Computed values

| Compound | Space group | System | Method | Remark | Result |
|---|---|---|---|---|---|
| bare monoclinic HfO2(-111) | - | reaction Hf* + Hacnac(g) → Hf(acnac)* + H* (on O) (acnac = 4-iminopent-2-en-2-olate) at a top Hf atom (originally bonded to 6 O), 1.31 nm² cell | r2SCAN+rVV10 | not checked against measurements | reaction energy of ligand uptake -2.60 eV |
| Si(111), with one H on each top Si atom | - | etch step (*Si)SiHCl2 + H(g) → *Si• + SiH2Cl2(g) (H• breaking the last Si-Si back bond), 1.15 nm² cell | RPBE//r2SCAN+rVV10 | r2SCAN+rVV10 missed its lab check on barriers; no saddle was found; semilocal DFT tends to lower or remove radicals' barriers | overall barrier including desorption (largest rise from any state to a later one) 0.00 eV |
| SrZrO3 (perovskite) | - | (111) layer biaxially strained by -2%, P21/c space group, pseudocubic axes a, b, c sorted from shortest to longest | DFT-LDA | the same calculation in r2SCAN+rVV10 missed its lab check; r2SCAN+rVV10 missed a lab check of how strain shifts anatase's soft mode | soft-mode frequency along the a axis 119 cm-1; wavenumber of the soft transverse optical phonon polarised along b 197 cm-1; soft TO mode frequency for E ∥ c 197 cm-1; fractional soft-mode contribution to ε_ion along a 0.12; fraction of the b-axis ionic permittivity due to the soft mode 0.22; soft-mode fraction of the ionic dielectric constant along c 0.22 |
| the bcc W(110) / 7 atomic planes of N-terminated rock-salt TiN(111) / fcc Cu(111) junction | - | listed from the bottom up, matched at 10:9:12 surface cells, strained by up to 2.2%, each crystal's close-packed rows turned from the last one's by 0° then 29° | r2SCAN meta-GGA | an idealized interface | interface spacing between the bottom W and TiN 1.32 Å; minimum W-N distance at the interface between the lower W and the TiN 2.11 Å; minimum W-Ti distance at the interface between the lower W and the TiN 2.72 Å |
| TiO2 (anatase) | - | coherently strained (100) film, biaxial ε∥ = 0%, I41/amd symmetry | DFT (PBEsol) | not checked against measurements | frequency of the lowest optical mode at Γ in the 24-atom cell without LO-TO splitting 69 cm-1; highest Γ-point optical phonon frequency (24-atom cell, without LO-TO splitting) 807 cm-1 |
| the gas-phase reaction Zn(C2H5)(dmap) → Zn(C2H5)(CH3) + CH3N(CH3)CH2CHO | - | dmap: 1-dimethylamino-2-propoxide | PBE0-D3(BJ) | - | imaginary frequency of the transition state (magnitude) 336 cm-1; transition-state C–C bond length for the bond being broken 2.189 Å; zinc-nitrogen distance in the activated complex (bond being broken) 2.217 Å; TS Zn···C distance (bond formation) 2.171 Å |
| SiO2(101) (α-cristobalite, single SiOH: 4.9 nm⁻²) | - | O atom (in C4H13HfN2O; bonded to H and Hf; accepting an H bond from O) of the adsorbed product of the step O-Hf(C5H5)(NMe2)2* + H2O → O-Hf(NMe2)2(OH)* + CpH (earlier: HfCp(NMe2)3 binds at O-H and loses NMe2 as HNMe2), at a coverage of 0.61/nm² | r2SCAN on r2SCAN+rVV10 geometries | the product may have lower forms | ground-state QTAIM charge of O -1.30 e; Bader atomic charge q(O) in the core-hole final state, hole charge counted -0.95 e; increase in the adsorbate's Bader electron population with the core hole (an overestimate of the charge transfer) 0.15 |
| *Ni(CH2CHCH2) → *Ni(CH2CHCH) + *H on the Ni/Si-terminated NiSi(111) facet | - | - | RPBE//rev-vdW-DF2 | the barrier may be too low, as DFT didn't follow the whole path | energy barrier for the surface reaction from the adsorbed initial state 1.38 eV |
| complexation reaction [Ga(H2O)6]³⁺ + C4H5NO4²⁻ = [Ga(C4H5NO4)(H2O)3]⁺ + 3 H2O in water | - | ligand, in any protonation state: L-aspartate | ωB97M-V/SMD//B3LYP-D4 with no outer waters | this method missed its lab check; the method's mean absolute error on like measurements is 8.1 log units | log10 K_assoc at T = 25 °C 33.8; standard reaction Gibbs energy at 25 °C -192.7 kJ/mol |
| two-atom system of uncharged Al and Ir in free space | - | lowest-energy spin-unrestricted solution found | scalar-relativistic r2SCAN | - | ⟨S²⟩ at 1.2 Å 0.48; ⟨S²⟩ at 1.3 Å 0.34; ⟨S²⟩ at 1.4 Å 0.10; ⟨S²⟩ at 1.5 Å 0.00; ⟨S²⟩ at 1.6 Å 2.03; ⟨S²⟩ at 1.8 Å 2.03 |
| single Hf atom on freestanding pristine monolayer 1H-MoS2 | - | transition state for permeation through the layer | r2SCAN+rVV10 | - | magnitude of z relative to the sheet midplane 0.12 Å; Bader effective charge of Hf, positive for electron loss 1.71 e; atomic moment of hafnium by Hirshfeld analysis 0.02 μB; total magnetisation 0 μB; shortest Hf–S distance d_min 2.37 Å; shortest Hf–Mo distance d_min 2.55 Å |
| ZrCuSi2 | P4/nmm | r2SCAN structure | LAK + Boltzmann transport with a constant mean free path | not checked against measurements | three-axis-averaged transverse orbital Δρ/ρ(0) at Bℓ = 100 T nm (ℓ the mean free path) 2.2 %; three-axis-averaged transverse orbital Δρ/ρ(0) at Bℓ = 1000 T nm (ℓ the mean free path) 51 %; longitudinal orbital magnetoresistance Δρ/ρ at Bℓ = 100 T nm, averaged over three axes 1.2 %; longitudinal orbital magnetoresistance Δρ/ρ at Bℓ = 1000 T nm, averaged over three axes 18 % |
| amorphous multicomponent oxide with In, Ga and Zn cations in a mole ratio of 2:1:2 | - | O atom (neighbours In at 2.03 Å (which has 4 O), In at 2.12 Å (5 O), In at 2.25 Å (5 O), In at 2.30 Å (6 O); 1.85 Å from the defect) at an O vacancy (charge +2; the missing O was bonded to 2 In and 1 Zn; nearest metals In at 2.3 Å, In at 2.4 Å, Zn at 2.8 Å, In at 2.8 Å and In at 3.1 Å), spectral broadening 1 eV, measured ZnO peak used as the energy calibration standard | r2SCAN with half a core hole | such values missed their lab check; a learned potential made the glass | onset energy of the oxygen K-edge NEXAFS spectrum at the 0.25 Mb level 531.62 eV; O K-edge XAS centroid (528–548 eV) 538.51 eV; photon energy of the 1st of 3 absorption maxima at the oxygen K edge 533.2 eV; energy of the 2nd of 3 peaks in the O K-edge XANES 538.9 eV; E_peak (O K-edge absorption, peak 3 of 3) 541.7 eV |
| wurtzite GaN with Zn on 16.7% of the cation sites and Ti on 16.7% of the cation sites | - | stress-free, one quasi-random Ga32Zn8Ti8N48 cell | DFT-LDA | the same calculation in r2SCAN+rVV10 missed its lab check | high-frequency relative permittivity ε∞ perpendicular to c 6.66; electronic contribution-only relative permittivity ε∞,33, 3 ∥ c 6.97 |
| amorphous In-Ga-Zn oxide (In:Ga:Zn = 1:3:2) | - | O atom (bonded to 2 Ga and 2 Zn; 3.34 Å from the defect) at an O vacancy (charge +2; the missing O was bonded to 1 In, 1 Ga and 2 Zn; nearest metals In at 2.4 Å, Zn at 2.5 Å, Zn at 2.8 Å, Ga at 3.0 Å and Ga at 3.3 Å) | LAK on r2SCAN geometries | such values missed their lab check; a learned potential made the glass | ¹⁷O quadrupole coupling constant (C_Q) -3.29 MHz |
| an extra Cu atom in amorphous CaMgSi2O6 | - | charge 0, mean over cells | PBEsol on r2SCAN geometries | not checked against measurements; a learned potential made the glass | activation barrier for moving 10 Å from the ground-state site 1.14 eV |
| zinc-blende InP | F-43m | interstitial As | r2SCAN+rVV10 with HSE06 band edges | a lower state may be missing; a charge may not be stable; a further charge may be stable | highest stable charge state 3 e |
| interstitial H near the interface of amorphous Hf0.5Zr0.5O2 on amorphous SiO2 | - | 4.5 Å into the amorphous Hf0.5Zr0.5O2 from interface 1, bonded to 1 O at charge +2, bonded to 1 Hf + 1 Zr at charge -2 | HISS | one site in one model; the H stays a proton, with its electrons on the stack's own atoms; the same calculation in HSE06 missed its lab check | U_eff (q = +1) 5.35 eV |
| supported W_5 cluster on hydroxylated α-Al2O3(0001) at a bridging-OH density of 15.3 nm⁻² | - | without surface reaction | DFT (PBEsol) | the same calculation in r2SCAN+rVV10 missed its lab check; may include a change of the surface itself; rests on an intact structure that is metastable against reacting with the surface | energy of the heaped or upright form less the flat-lying form -4.39 eV |
| ring-opening step cyclo[CCCH(O)CHCHCH]* -> CHCHCHCCCHO* on the Mo(110) surface | - | - | rev-vdW-DF2 | - | transition-state C–C bond length for the bond being broken 1.95 Å; magnitude of the TS imaginary frequency with the slab atoms held fixed 447 cm-1; q_Bader(ads) at the TS -2.35 e; zero-point energy correction to the forward activation energy -0.12 eV |
| the gas-phase reaction SbH2I → SbH2 + I | - | - | a collision-limit estimate on ωB97M(2)//PBE0-D3(BJ) | not checked against measurements | log10 of the upper limit to the high-pressure-limit rate constant (s⁻¹) at 200 °C -7.2; log10 of the upper limit to the high-pressure-limit rate constant (s⁻¹) at 300 °C -3.2; log10 of the upper limit to the high-pressure-limit rate constant (s⁻¹) at 400 °C -0.4 |
| GaN(10-10) passivated with a single NH2 on every outermost Ga and a single H on every outermost N | - | etch step *NH + HCl(g) → Cl (on 1 Ga) + *NH-H (HCl splitting its H-Cl bond), A_cell = 0.99 nm² | rev-vdW-DF2//r2SCAN+rVV10 | not checked against measurements; a barrierless path may exist; a higher saddle may lie on the way; the saddle covers only a later part of the step | ΔE‡ relative to the initial state of the path 0.38 eV; ΔETS vs. isolated reactants 1.12 eV; effective activation energy Ea,eff (greatest rise from any state to any later state) 1.12 eV |
| surface step cyclo[CH(SiI3)CHCHCHCH]* → (Cp)* + SiI3* on the Ru/Si-terminated CsCl-type RuSi(110) surface | - | - | harmonic transition-state theory on optB88-vdW//rev-vdW-DF2 | the same calculation in rev-vdW-DF2 missed its lab check on barriers | 200 °C forward rate constant, log10(k/s⁻¹) 6.6; 300 °C forward rate constant, log10(k/s⁻¹) 7.9; 400 °C forward rate constant, log10(k/s⁻¹) 8.8; log10 of the reverse rate constant in s⁻¹ at 300 °C, per site at unit coverages -5.0; log10 of the reaction probability per incident gas molecule at 300 °C 0.0 |
| rhombohedral NaMo6Se8 (sodium molybdenum selenide) | R-3 | r²SCAN geometry | PBEsol + Boltzmann transport with a constant mean free path | the same calculation in r2SCAN missed its lab check | apparent charge-carrier density from the modulus of the mean Hall constant at 295 K 1.05 ×10²² cm⁻³; carrier Hall mobility normalised to a mean free path of 1 nm at 295 K 1.31 cm²/Vs |